an O vacancy near the interface of orthorhombic Hf0.5Zr0.5O2(100) on amorphous SiO2, 5.7 Å into the orthorhombic Hf0.5Zr0.5O2 from interface 2, at a site bonded to 2 Hf + 1 Zr | r²SCAN (remark: one site in one model; a metastable level in HSE06; the same calculation in HSE06 missed its lab check) | transition level above valence band of orthorhombic Hf0.5Zr0.5O2 (0/-1): 4.20 eV | transition level above valence band of orthorhombic Hf0.5Zr0.5O2 (-1/-2): 4.14 eV